Ba2Lu2O5 (Ima2)
functional: r2SCAN
lattice thermal conductivity along a at 300 K by the Boltzmann equation in r2SCAN: 2.46 W/(m K)
lattice thermal conductivity along b at 300 K by the Boltzmann equation in r2SCAN: 2.56 W/(m K)
lattice thermal conductivity along c at 300 K by the Boltzmann equation in r2SCAN: 2.68 W/(m K)
free path beyond which half of the heat is carried at 300 K by the Boltzmann equation in r2SCAN: 47.3 nm
mean lattice thermal conductivity with one isotope of each element at 300 K by the Boltzmann equation in r2SCAN: 2.57 W/(m K)
share of the heat-carrying phonons' scattering that is by four-phonon collisions at 300 K by the Boltzmann equation in r2SCAN: 8.7 %

CaMg$_3$SiN$_4$ (#88)
functional: r2SCAN
lattice thermal conductivity along a at 300 K by the Boltzmann equation in r2SCAN: 4.94 W/(m K)
lattice thermal conductivity along b at 300 K by the Boltzmann equation in r2SCAN: 4.94 W/(m K)
lattice thermal conductivity along c at 300 K by the Boltzmann equation in r2SCAN: 4.39 W/(m K)
free path beyond which half of the heat is carried at 300 K by the Boltzmann equation in r2SCAN: 50.1 nm
mean lattice thermal conductivity with one isotope of each element at 300 K by the Boltzmann equation in r2SCAN: 4.79 W/(m K)
share of the heat-carrying phonons' scattering that is by four-phonon collisions at 300 K by the Boltzmann equation in r2SCAN: 5.6 %

Cu$_2$HgGeTe$_3$S (#8)
functional: r2SCAN+rVV10
remark: without scattering by electrons
lattice thermal conductivity along a at 300 K by the Boltzmann equation in r2SCAN: 1.93 W/(m K)
lattice thermal conductivity along b at 300 K by the Boltzmann equation in r2SCAN: 1.86 W/(m K)
lattice thermal conductivity along c at 300 K by the Boltzmann equation in r2SCAN: 1.70 W/(m K)
mean lattice thermal conductivity with one isotope of each element at 300 K by the Boltzmann equation in r2SCAN: 1.80 W/(m K)
lattice thermal conductivity in its best direction at 300 K by the Boltzmann equation in r2SCAN: 1.93 W/(m K)

W2TeS3 (P3m1)
functional: r2SCAN+rVV10
lattice thermal conductivity along a at 300 K by the Boltzmann equation in r2SCAN: 90.35 W/(m K)
lattice thermal conductivity along b at 300 K by the Boltzmann equation in r2SCAN: 90.35 W/(m K)
lattice thermal conductivity along c at 300 K by the Boltzmann equation in r2SCAN: 1.27 W/(m K)
free path beyond which half of the heat is carried at 300 K by the Boltzmann equation in r2SCAN: 228.0 nm
mean lattice thermal conductivity with one isotope of each element at 300 K by the Boltzmann equation in r2SCAN: 73.35 W/(m K)
share of the heat-carrying phonons' scattering that is by four-phonon collisions at 300 K by the Boltzmann equation in r2SCAN: 4.5 %

BiRhTe (#198)
functional: r2SCAN+rVV10
lattice thermal conductivity along a at 300 K by the Boltzmann equation in r2SCAN: 10.92 W/(m K)
lattice thermal conductivity along b at 300 K by the Boltzmann equation in r2SCAN: 10.92 W/(m K)
lattice thermal conductivity along c at 300 K by the Boltzmann equation in r2SCAN: 10.92 W/(m K)
free path beyond which half of the heat is carried at 300 K by the Boltzmann equation in r2SCAN: 133.3 nm
mean lattice thermal conductivity with one isotope of each element at 300 K by the Boltzmann equation in r2SCAN: 11.07 W/(m K)
share of the heat-carrying phonons' scattering that is by four-phonon collisions at 300 K by the Boltzmann equation in r2SCAN: 3.4 %

MgSn$_2$O$_5$ (#63)
functional: r2SCAN+rVV10
lattice thermal conductivity along a at 300 K by the Boltzmann equation in r2SCAN: 11.56 W/(m K)
lattice thermal conductivity along b at 300 K by the Boltzmann equation in r2SCAN: 9.87 W/(m K)
lattice thermal conductivity along c at 300 K by the Boltzmann equation in r2SCAN: 11.11 W/(m K)
free path beyond which half of the heat is carried at 300 K by the Boltzmann equation in r2SCAN: 88.9 nm
mean lattice thermal conductivity with one isotope of each element at 300 K by the Boltzmann equation in r2SCAN: 10.96 W/(m K)
share of the heat-carrying phonons' scattering that is by four-phonon collisions at 300 K by the Boltzmann equation in r2SCAN: 10.9 %

LiAlTe2 (I-42d)
functional: r2SCAN+rVV10
lattice thermal conductivity along a at 300 K by the Boltzmann equation in r2SCAN: 5.61 W/(m K)
lattice thermal conductivity along b at 300 K by the Boltzmann equation in r2SCAN: 5.61 W/(m K)
lattice thermal conductivity along c at 300 K by the Boltzmann equation in r2SCAN: 7.56 W/(m K)
free path beyond which half of the heat is carried at 300 K by the Boltzmann equation in r2SCAN: 78.9 nm
mean lattice thermal conductivity with one isotope of each element at 300 K by the Boltzmann equation in r2SCAN: 6.52 W/(m K)
share of the heat-carrying phonons' scattering that is by four-phonon collisions in r2SCAN with dispersion forces at 300 K: 15.4 %

Na$_2$GeO$_3$ (sodium metagermanate) (#36)
functional: r2SCAN
lattice thermal conductivity along a at 300 K by the Boltzmann equation in r2SCAN: 4.31 W/(m K)
lattice thermal conductivity along b at 300 K by the Boltzmann equation in r2SCAN: 4.51 W/(m K)
lattice thermal conductivity along c at 300 K by the Boltzmann equation in r2SCAN: 6.16 W/(m K)
free path beyond which half of the heat is carried at 300 K by the Boltzmann equation in r2SCAN: 24.6 nm
mean lattice thermal conductivity with one isotope of each element at 300 K by the Boltzmann equation in r2SCAN: 5.02 W/(m K)
share of the heat-carrying phonons' scattering that is by four-phonon collisions at 300 K by the Boltzmann equation in r2SCAN: 10.0 %

KGe (potassium monogermanide) (#142)
functional: r2SCAN
lattice thermal conductivity along a at 300 K by the Boltzmann equation in r2SCAN: 0.46 W/(m K)
lattice thermal conductivity along b at 300 K by the Boltzmann equation in r2SCAN: 0.46 W/(m K)
lattice thermal conductivity along c at 300 K by the Boltzmann equation in r2SCAN: 0.42 W/(m K)
free path beyond which half of the heat is carried at 300 K by the Boltzmann equation in r2SCAN: 14.6 nm
mean lattice thermal conductivity with one isotope of each element at 300 K by the Boltzmann equation in r2SCAN: 0.44 W/(m K)
share of the heat-carrying phonons' scattering that is by four-phonon collisions at 300 K by the Boltzmann equation in r2SCAN: 8.5 %

alpha-Ga$_4$GeO$_8$ (#12)
functional: r2SCAN
lattice thermal conductivity along a at 300 K by the Boltzmann equation in r2SCAN: 9.38 W/(m K)
lattice thermal conductivity along b at 300 K by the Boltzmann equation in r2SCAN: 22.60 W/(m K)
lattice thermal conductivity along c at 300 K by the Boltzmann equation in r2SCAN: 12.32 W/(m K)
free path beyond which half of the heat is carried at 300 K by the Boltzmann equation in r2SCAN: 55.8 nm
mean lattice thermal conductivity with one isotope of each element at 300 K by the Boltzmann equation in r2SCAN: 15.24 W/(m K)
share of the heat-carrying phonons' scattering that is by four-phonon collisions at 300 K by the Boltzmann equation in r2SCAN: 4.2 %

NaSmS$_2$ (#166)
functional: r2SCAN
lattice thermal conductivity along a at 300 K by the Boltzmann equation in r2SCAN: 4.49 W/(m K)
lattice thermal conductivity along b at 300 K by the Boltzmann equation in r2SCAN: 4.49 W/(m K)
lattice thermal conductivity along c at 300 K by the Boltzmann equation in r2SCAN: 1.88 W/(m K)
free path beyond which half of the heat is carried at 300 K by the Boltzmann equation in r2SCAN: 19.1 nm
mean lattice thermal conductivity with one isotope of each element at 300 K by the Boltzmann equation in r2SCAN: 3.71 W/(m K)
share of the heat-carrying phonons' scattering that is by four-phonon collisions at 300 K by the Boltzmann equation in r2SCAN: 10.0 %

CdZnGe$_2$P$_4$ (#82)
functional: r2SCAN
lattice thermal conductivity along a at 300 K by the Boltzmann equation in r2SCAN: 19.45 W/(m K)
lattice thermal conductivity along b at 300 K by the Boltzmann equation in r2SCAN: 19.45 W/(m K)
lattice thermal conductivity along c at 300 K by the Boltzmann equation in r2SCAN: 19.37 W/(m K)
free path beyond which half of the heat is carried at 300 K by the Boltzmann equation in r2SCAN: 370.6 nm
mean lattice thermal conductivity with one isotope of each element at 300 K by the Boltzmann equation in r2SCAN: 20.65 W/(m K)
share of the heat-carrying phonons' scattering that is by four-phonon collisions at 300 K by the Boltzmann equation in r2SCAN: 8.6 %